r2SCAN on r2SCAN+rVV10 geometries predicts that a surface In atom (bonded to 5 O, and to O of the adsorbate; 1.2 Å below the adsorbate-free surface's top heavy atom; one of 2 alike) beside reacted acetic acid (split into C2H3O2 (on In) and H (on O)) on (111)-oriented bixbyite In2O3 with a bare surface (surface coverage 0.56 nm⁻²) (remark: other products may be lower) has a Bader charge of In (ground state) of 1.95 e, a Bader charge of In (with the core hole, counting its charge) of 2.38 e and a range of the initial-state In 3d5/2 shifts over the like atoms (highest less lowest) of 0.15 eV.
r2SCAN+rVV10 gives a wurtzite Al0.67Sc0.33N(0001) film sandwiched between two Pt(111) electrodes under short-circuit boundary conditions (tFE = 12 cation layers, ordered alloy (minority-cation zigzag chains), Pt (fcc) strained to the FE, abrupt interfaces, single domain) (remark: this method missed its lab check; includes any change in the interface's bonding) a change in the electron barrier on polarization switching (pointing away from the electrode minus toward it) of -0.33 eV, a change in the electron barrier on polarization switching (pointing away from the electrode minus toward it, scaled to a thick film) of -0.32 eV and an effective screening length of -0.013 Å.
rev-vdW-DF2 gives SiH2/(2×2)-O/Ir(111) with a quarter monolayer of fcc-site O (coverage 0.98 per nm², reacted: split into SiH (on Ir and O) and H (on Ir), 1 Si-H bond opened) (remark: not checked against measurements; other products may be lower) a reactive adsorption energy from the gas (negative if exothermic) of -5.31 eV.
r2SCAN+rVV10 gives monoclinic (P21/c) HfO2 with Zr on 75% of the cation sites, the dopants successively filling adjacent cation planes perpendicular to the polar phase's b axis (Zr24Hf8O64 supercell, zero stress) (remark: not checked against measurements) an energy relative to the polar Pca21 phase of -36.3 meV per formula unit.
HSE06 hybrid DFT gives a N antisite on the Al site in aluminum nitride (N↑ − N↓ equivalent to 0 μB at q = 0 and 1 μB at q = -1, higher-lying local minimum at q = 0) a transition level above valence band (0/-1) of 2.43 eV and a transition level below conduction band (0/-1) of 3.16 eV.
HISS gives Co at an interstitial site in monoclinic hafnium oxide (total spin moment of 1 μB in the 0 charge state and 0 μB in the -1 charge state) (remark: a lower electronic state was found; the host also self-traps holes; such values missed their lab check) an emission width at 0 K (hole capture at charge -1) of 0.50 eV.
r2SCAN meta-GGA predicts that an O atom (bonded to 3 In and 1 Ga; to 3 In without the defect; 2.63 Å from the defect) at interstitial H (charge -1; as a hydroxyl; nearest metals Ga at 2.4 Å, Zn at 2.5 Å, Ga at 2.8 Å, Ga at 2.9 Å and In at 3.0 Å) in amorphous indium gallium zinc oxide with an atomic ratio of In:Ga:Zn = 4:2:3 (remark: such values missed their lab check; a learned potential made the glass; it may ionize in a larger cell; metals trap two of the electrons, and in HSE06 such forms are almost never as stable as charge +1; includes a lasting rearrangement of the glass) has a quadrupole coupling C_Q of ¹⁷O of 3.55 MHz and a field-gradient asymmetry η of 0.04.
ωB97M-V/SMD//B3LYP-D4 gives the first transition state in the aqueous oxidation of the Si-H bond of Si(OSiH3)3-H (a cluster model of silicon's native oxide) by H2O2 with NH3 (3 further explicit waters, etchant at 1 mol/L, its parts already together, multistep oxidation; at this point: Si-O forms) a Si-H Wiberg bond order (bond to the leaving group) of 0.85, an intrinsic atomic orbital charge on the central Si of 1.64 e, an intrinsic atomic orbital charge on the leaving H of -0.19 e and a Si-O Wiberg bond order (forming bond) of 0.12.
r2SCAN+rVV10 predicts that Ta_W–V_Se complex in free-standing monolayer 2H-WSe2 (remark: not checked against measurements) has a formation energy when neutral (from bcc Ta, bcc W and solid Se) of 2.08 eV.
BEEF-vdW on rescaled rev-vdW-DF2 geometries gives Hf_Al in RuAl(100) (Al termination, depth 2.8 Å) (remark: the same calculation in rev-vdW-DF2 missed its lab check on pure metals) a substitution energy (Hf taken from solid Hf, Al returned to solid Al) of -0.25 eV and a segregation energy (from the like site 5.8 Å deep, negative if this site is favored) of 0.13 eV.
DFT (PBEsol) gives the Σ29 (423)[11-2] symmetric tilt grain boundary in fluorite CoSi2 (remark: not checked against measurements; may include another fault beside the boundary; a lower structure may exist) a work of separation of 2.98 J/m².
ωB97M-V//ωB97X-D3(BJ) gives the gas-phase ion-pair formation e⁻ + MoO2Cl(OEt) → MoO2Cl⁻ + OEt⁺ (rearranged) + e⁻ (remark: not checked against measurements; unsure, as CCSD(T) disagrees; a ground state's spin is unsure) a thermochemical threshold energy at 0 K of 7.77 eV.
HSE06 hybrid DFT gives Ca2Au2Pb in P4/mbm (r2SCAN structure) a product ρλ of resistivity and mean free path (constant mean free path, along a) of 19.6 ×10⁻¹⁶ Ω m², a product ρλ of resistivity and mean free path (constant mean free path, along c) of 11.8 ×10⁻¹⁶ Ω m² and a product ρλ of resistivity and mean free path (constant mean free path, from the conductivity's mean over directions) of 16.1 ×10⁻¹⁶ Ω m².
PBE0-D3(BJ)//ωB97X-D3(BJ) predicts that gaseous LuCl (name: lutetium monochloride) (remark: not checked against measurements; includes a large, rough spin-orbit shift; more diffuse functions might bind the anion more) has an adiabatic electron affinity of 0.44 eV and an anion vertical detachment energy of 0.46 eV.
a collision-limit estimate on CCSD(T)//PBE0-D3(BJ) predicts that the gas-phase reaction GeH2(PMe3) → GeH2 + PMe3 (remark: not checked against measurements) has a log10 of an upper bound on the high-pressure rate constant in s⁻¹ (200 °C) of 1.8, a log10 of an upper bound on the high-pressure rate constant in s⁻¹ (300 °C) of 4.4 and a log10 of an upper bound on the high-pressure rate constant in s⁻¹ (400 °C) of 6.3.
ωB97X-D3(BJ) gives gaseous PH2⁻ (singlet, anion of: phosphorus dihydride) a P-H distance (center to ligand) of 1.430 Å and a H-P-H angle of 92 degrees.
PBE0-D3(BJ) on r2SCAN+rVV10 geometries predicts that the reaction Si-O + H2O → Si-OH + H-O of one molecule with one Si-O bond in amorphous-phase Hf2Si2O5N2 (arithmetic mean across 3 typical bonds) (remark: barely checked against measurements; a learned potential made the glass; probably about 0.2 eV too low, to judge by coupled cluster on molecules; the search is unsure in glasses with a metal; at some sites the attacked bond doesn't fully break; a higher saddle may lie on the way; includes the molecule's move from another atom, where it may react more easily; at some sites a higher saddle may lie on the way) has an activation barrier (from the molecule's lowest state beside the bond) of 2.07 eV.
RPBE on r2SCAN geometries predicts that ruthenium in place of an tantalum atom in amorphous TaN (mean value over the sites sampled) (remark: not checked against measurements; a learned potential made the glass; some hops don't start from their lowest state; sites were chosen for an easy hop of the host's atom) has a barrier to hop into a neighbouring Ta vacancy of 0.57 eV.
r2SCAN-D4//ωB97X-D3(BJ) gives gas-phase ligand exchange between MoF6 and Al(CH3)2Cl to form MoClF5 and Al(CH3)2F (remark: not checked against measurements) a reaction enthalpy at 298 K of 5.6 kJ/mol.
r2SCAN+rVV10 predicts that lone Ag atom on a substrate-free pristine InSe single layer (transition-state structure for through-plane migration across the sheet) has a distance from the sheet's mid-plane of 1.49 Å, a Bader charge of Ag of 0.04 e, a Hirshfeld moment of Ag of 0.11 μB, a net spin moment of 1 μB, a shortest Ag-In distance of 2.63 Å and a shortest Ag-Se distance of 2.70 Å.
ωB97M-V//ωB97X-D3(BJ) predicts that the gas-phase dissociation AuBr2⁺ (rearranged) → AuBr⁺ + Br (remark: not checked against measurements; includes a large, rough spin-orbit shift; a ground state's spin is unsure; the ion may have a lower form) has a dissociation energy at 0 K of 1.69 eV.
r2SCAN meta-GGA predicts that a vacant Zr site neighboring H at an interstitial site in monoclinic HZO in #7 (polar orthorhombic phase, Hf and Zr in alternate (001) planes, charge -1, C1 symmetry, local vibrational mode: the 3rd highest of 3, mainly a stretch of O-O) (remark: its lab check passed, but had no case like this) has an isotope shift of the harmonic wavenumber (¹⁸O in place of ¹⁶O at the defect's O) of -25.4 cm-1 and an isotope shift of the harmonic wavenumber (¹⁸O in place of ¹⁶O at an O 1.48 Å from the defect's O) of -22.4 cm-1.
PBE0-D3(BJ)//ωB97X-D3(BJ) predicts that gaseous CFClI (name: chlorofluoroiodomethyl radical) has an adiabatic ionization energy of 7.93 eV.
r2SCAN with semicore states gives an In atom (bonded to 6 O at 2.13 to 2.38 Å) in amorphous In-Ga-Zn oxide (In:Ga:Zn = 3:1:2) (defect-free, quenched sample 3) (remark: such values missed their lab check, which had only other elements; a learned potential made the glass) a quadrupole coupling C_Q of ¹¹⁵In of -96 MHz.